## niobium, (111) film, about 10 Å thick, with gold in place of the outermost niobium
DFT-PBEsol results
computed band gap: 0.00 eV